Calculated properties

Formula  Symmetry  System  Functional  Remark  Result
VWB4  Pmma, No. 51  -  rVV10+SOC  -  density of states N(E) averaged over approximately E_F ± 0.4 eV 0.462 states/eV per atom
PuAl3  Pm-3m  +3% biaxial strain in the (001) plane  DFT (r2SCAN)  -  density of states N(E) averaged over approximately E_F ± 0.4 eV 0.949 states/eV per atom; maximum site-projected spin moment 5.158 μ_B; elastic strain energy 12.44 meV per atom; average in-plane stress (tensile positive) 4.335 GPa
Cu6GeO8  Fm-3m, No. 225  at a pressure of 6 GPa  optB88-vdW  -  density of states N(E) averaged over approximately E_F ± 0.4 eV 0.420 states/eV per atom
Be8HfSc3  Fmmm  -  HISS  -  density of states N(E) averaged over approximately E_F ± 0.4 eV 0.409 states/eV per atom
Ti2Si5C5Sn2  R3m, No. 160  -  DFT-PBEsol  -  density of states N(E) averaged over approximately E_F ± 0.4 eV 0.452 states/eV per atom; spin polarization ratio near the Fermi energy 5.11 %; maximum site-projected spin moment 0.190 μ_B
Ca2PtRhSi2  P21/m, No. 11  (001) plane strained biaxially by +1.5%  DFT (r2SCAN)  -  density of states N(E) averaged over approximately E_F ± 0.4 eV 0.519 states/eV per atom; elastic strain energy 3.132 meV per atom; average in-plane stress (tensile positive) 1.711 GPa
NbPt4S6Se4  P3m1, No. 156  uniaxial strain ∥ [11-20]: +2.4%  SCAN+rVV10  -  density of states N(E) averaged over approximately E_F ± 0.4 eV 0.203 states/eV per atom
SrAu2BiF8  P-1, No. 2  -  DFT-PBEsol  -  density of states N(E) averaged over approximately E_F ± 0.4 eV 0.427 states/eV per atom
Ti3C2Si  P63/mmc, No. 194  +3% biaxial strain parallel to (10-10), zero out-of-plane strain  DFT (r2SCAN)  -  density of states N(E) averaged over approximately E_F ± 0.4 eV 0.323 states/eV per atom; elastic strain energy 30.05 meV per atom; average in-plane stress (tensile positive) 12.37 GPa
TaCu6Al5  Cmmm, No. 65  -  mBEEF  -  density of states N(E) averaged over approximately E_F ± 0.4 eV 0.380 states/eV per atom
ReNiSn  P4/nmm  -  DFT (r2SCAN)  doubtful  density of states N(E) averaged over approximately E_F ± 0.4 eV 0.697 states/eV per atom; energy relative to the F-43m ordering 16.73 meV per atom
Cr4ZrSe8  P-3m1, No. 164  at the lattice parameters of Cr4TiSe8  DFT-PBEsol  -  density of states N(E) averaged over approximately E_F ± 0.4 eV 0.427 states/eV per atom; spin polarization ratio near the Fermi energy 48.32 %; maximum site-projected spin moment 2.552 μ_B
TaMnSe5  P21/m, No. 11  ↑↓↑↓ spin stacking of (010) planes  r2SCAN+rVV10  -  density of states N(E) averaged over approximately E_F ± 0.4 eV 0.265 states/eV per atom; maximum site-projected spin moment 3.729 μ_B; total energy relative to the ferromagnetically initialized calculation 11.38 meV per Mn atom
BiS (bismuth monosulfide)  P-3m1, No. 164  applied [1-100]–[0001] shear of +2.4%  rev-vdW-DF2  doubtful  density of states N(E) averaged over approximately E_F ± 0.4 eV 0.162 states/eV per atom
W4BC  P2/c, No. 13  (100) plane strained biaxially by -0.75%  DFT-PBEsol  -  density of states N(E) averaged over approximately E_F ± 0.4 eV 0.434 states/eV per atom; elastic strain energy 2.423 meV per atom; average in-plane stress (tensile positive) -3.841 GPa
Sc2HfNiCu2Al3  Amm2  -  vdW-DF3-opt2  -  density of states N(E) averaged over approximately E_F ± 0.4 eV 0.539 states/eV per atom
InAu2Al2P5  C2221, No. 20  at the lattice parameters of InGa2Al2P5  optPBE-vdW  -  density of states N(E) averaged over approximately E_F ± 0.4 eV 0.407 states/eV per atom
Sn3Pt2Se10  P-3m1, No. 164  (0001) plane strained biaxially by -1%  r2SCAN+D3(BJ)  -  density of states N(E) averaged over approximately E_F ± 0.4 eV 0.086 states/eV per atom; elastic strain energy 2.291 meV per atom; average in-plane stress (tensile positive) -1.551 GPa
W3ZrS6Te2  Imm2, No. 44  -  optB88-vdW  -  density of states N(E) averaged over approximately E_F ± 0.4 eV 0.414 states/eV per atom
MnCoNi14  Amm2, No. 38  -  optPBE-vdW  -  density of states N(E) averaged over approximately E_F ± 0.4 eV 1.481 states/eV per atom; spin polarization ratio near the Fermi energy -50.66 %; maximum site-projected spin moment 3.076 μ_B
ordered In0.5Al0.5Se0.25S0.75  C2/m, No. 12  C2/m atomic arrangement with 60% mixed pairs  DFT-PBEsol  -  density of states N(E) averaged over approximately E_F ± 0.4 eV 0.079 states/eV per atom; energy per atom referenced to the Cm-ordered phase with 40% unlike pairs -9.569 meV per atom
V2Sn3Se10  P-3m1, No. 164  at a pressure of 2 GPa  DFT (LDA)  -  density of states N(E) averaged over approximately E_F ± 0.4 eV 0.443 states/eV per atom; spin polarization ratio near the Fermi energy 64.59 %; maximum site-projected spin moment 1.249 μ_B
Mg2Pd5Ag3Au2  Cm, No. 8  at a pressure of 5 GPa  DFT (r2SCAN)  -  density of states N(E) averaged over approximately E_F ± 0.4 eV 0.327 states/eV per atom
Mo5Ge3  I4/mcm, No. 140  applied [100]–[001] shear of +1.5%  hybrid DFT (HSE06)  -  density of states N(E) averaged over approximately E_F ± 0.4 eV 0.482 states/eV per atom; elastic strain energy 1.028 meV per atom; shear stress 1.482 GPa